We ran rev-vdW-DF2 on adsorbed MoOF₄ on Mo(321) (remark: some starts fell apart, so it may be short-lived) and found that its nearest-neighbor distance from adsorbate Mo to surface Mo is 2.73 Å, its nearest surface Mo distance from adsorbate F is 1.98 Å, its nearest surface Mo distance from adsorbate O is 2.03 Å, its maximum Mo-F bond length within the adsorbate is 2.25 Å and its Mo–O bond length in the adsorbate is 2.13 Å.